interstitial Cd atom in amorphous hydrogenated silicon carbonitride, a-SiCN:H, containing 39 at.% H, q = 0 e, averaged over the simulation cells
functional: DD-PBE0 on r2SCAN geometries
remark: not checked against measurements; the glass is a bond-switching model
barrier to diffuse 10 Å from its lowest-energy site: 1.02 eV

non-crystalline Si₄O₅N₂, one CO2 molecule, at the migration bottleneck of one glass model, inside a ring with 6 Si, 3 N and 3 O members, centred 1.77 Å from the nearest atom before gas insertion, tightest contact 2.40 Å from guest C to host O
functional: PBE0-D3(BJ) on r2SCAN+rVV10 geometries
remark: not checked against measurements; a learned potential made the glass; for the intact gas, which may also react with the glass
permeation barrier (highest point on the lowest-barrier path through the glass, relative to the free gas): 1.42 eV
diffusion barrier (highest point on the lowest-barrier path through the glass, relative to the lowest-energy site): 1.86 eV

amorphous In-Ga-Zn oxide (In:Ga:Zn = 4:1:1), O atom (neighbours Ga at 1.96 Å (which has 4 O), In at 2.11 Å (5 O), In at 2.16 Å (5 O), In at 2.65 Å (6 O); 1.96 Å from the defect) at an O vacancy (charge +2; the missing O was bonded to 3 In and 1 Ga; nearest metals In at 2.2 Å, In at 2.3 Å, In at 2.4 Å, Ga at 2.4 Å and In at 3.1 Å)
functional: HSE06 on r2SCAN geometries
remark: such values missed their lab check; a learned potential made the glass
¹⁷O quadrupolar coupling constant C_Q: 3.54 MHz
η (EFG): 0.52

the reaction AlH(N(CH3)2)* → Al(N(CH3)2)* + H* on Al/Ni-terminated NiAl(110)
functional: harmonic transition-state theory on RPBE//rev-vdW-DF2
log10 of the forward rate coefficient in s⁻¹ at 200 °C: 13.0
log10 of the forward rate coefficient in s⁻¹ at 300 °C: 13.1
log10 of the forward rate coefficient in s⁻¹ at 400 °C: 13.1
300 °C reverse rate constant per site at unit coverages, log10(k/s⁻¹): 9.4

Be-substituted polar orthorhombic Hf₀.₅Zr₀.₅O₂ with Be on 6.25% of cation sites and 3.12% of the O sites vacant to compensate it, fully relaxed, single Hf₁₅Zr₁₅Be₂O₆₂ SQS
functional: DFT (LDA)
remark: not checked against measurements
ε∞ (mean): 5.12

addition of H⁺ and Br⁻ to neutral [Zr(OH)₄(H₂O)₂] in water to form [ZrBr(OH)₃(H₂O)₂] with elimination of H₂O
functional: r2SCAN-D4/SMD//B3LYP-D4 with 12 explicit outer waters
remark: not checked against measurements, and ωB97M-V/SMD's mean absolute error on binding constants is 1.8 log units
common logarithm of the reaction equilibrium constant at 25 °C: -1.0

reaction Ir(EtCp)(chd)* → Ir(cyclo[C(CHCH3)CHCHCHCH])(chd)* + H* on Ir(211) precovered with 7.7 O per nm², 1.82 nm² cell, chd: 1,3-cyclohexadiene
functional: harmonic transition-state theory on optB88-vdW//rev-vdW-DF2
remark: the same calculation in rev-vdW-DF2 missed its lab check on clean surfaces' barriers; DFT didn't follow the whole path; may be too fast, as any rise to the separated fragments isn't counted
log10 of the forward rate coefficient in s⁻¹ at 200 °C: 0.7
log10 of the forward rate coefficient in s⁻¹ at 300 °C: 2.4
log10 of the forward rate coefficient in s⁻¹ at 400 °C: 3.5
log10 γ (reaction probability per gas-phase collision with the surface, no blocking by the layer, 300 °C): 0.0

cubic indium sesquioxide, Zn–H defect pair (Zn_In–Hᵢ), charge +1, spin 1/2, on the In site with 6 O at a mean 2.19 Å, about C1 symmetry, nucleus: In with 6 O at 2.12 to 2.27 Å, 2.27 Å from the atom with the most spin
functional: r2SCAN on HSE06 geometries
CQ(¹¹⁵In): 170 MHz
local spin population from Voronoi analysis: -0.005 electrons

the gas-phase dissociation VCl3(OEt)⁻ → VCl2(OEt)⁻ + Cl
functional: ωB97M-V//ωB97X-D3(BJ)
remark: not checked against measurements
dissociation energy at 0 K: 4.31 eV

beta-palladium monohydride, cell and coordinates from the r²SCAN meta-GGA
functional: r2SCAN + spin-orbit coupling
remark: the lattice has imaginary phonons at 295 K in one or more functionals
average carrier speed at the Fermi level: 8.23 ×10⁵ m/s

aluminium nitride, Al-site Cd (CdAl), overall spin moment 2 μB when the defect charge is +1, 1 μB when it is 0
functional: DFT-HSE06
remark: such barriers missed their lab check, and real ones can be far lower
classical hole capture barrier at charge 0 from the configuration coordinate diagram: 0.01 eV
Marcus barrier height for hole trapping at the defect with charge 0: 0.01 eV

gallium(III) phosphide, P-site Sb (SbP)
functional: DFT-r2SCAN
Bader charge of the Sb atom in charge state 0: -0.44 e

HCO* → CH* + O* on the Al-terminated θ-CuAl₂(001) surface
functional: harmonic transition-state theory on RPBE//rev-vdW-DF2
log10 of the forward rate coefficient in s⁻¹ at 200 °C: 6.3
log10 of the forward rate coefficient in s⁻¹ at 300 °C: 7.5
log10 of the forward rate coefficient in s⁻¹ at 400 °C: 8.4
300 °C reverse rate constant per site at unit coverages, log10(k/s⁻¹): -9.2

reduced-density amorphous InGaZnO₄ (ρ = 4.75 g cm⁻³), In atom (bonded to 5 O; 3.80 Å from the defect) at an O vacancy holding one H (charge +1; as H on metal; the missing O was bonded to 1 In, 2 Ga and 1 Zn; nearest metals Ga at 1.9 Å, Ga at 2.2 Å, In at 2.3 Å, Zn at 2.5 Å and Ga at 3.0 Å)
functional: HSE06 on r2SCAN geometries
remark: such values missed their lab check, which had only other elements; a learned potential made the glass
¹¹⁵In nuclear quadrupole coupling constant (C_Q): -232 MHz

hydroxyl-covered α-Al₂O₃(0001) surface bearing 15.3 bridging OH groups nm⁻², reaction O-H* + Ru(EtCp)(dmpd) → O-Ru(EtCp)* + Hdmpd (first ligand exchange; dmpd = 2,4-dimethylpentadienyl), 1.37 nm² surface cell
functional: r2SCAN+rVV10
product-state bond length of the newly formed Ru–O bond: 2.08 Å

formation of SiHBr* and an adsorbed bromine atom from SiHBr₂* on silicon-terminated C49-type TiSi₂(021) (Miller indices for a < c < b)
functional: r2SCAN+rVV10//rev-vdW-DF2
remark: not checked against measurements
energy change of the surface reaction, each species adsorbed on its own: -0.69 eV